Computed values

## Ag3BiCa3F18La2 in P3, trigonal
PBE0 results
ρ_calc: 5.64 g/cm^3
decomposition energy ΔEd (compound minus competing phases): 4 meV/atom

## D03 vanadium-gallium, spin-unpolarized
r²SCAN results
ρ_calc: 6.87 g/cm^3
cohesive energy per atom: 4.37 eV atom⁻¹
total density of states (TDOS) at EF: 0.519 per eV per atom
measured: V3Ga (A15 (Cr3Si type), Pm-3n): density = 6.6 g/cm³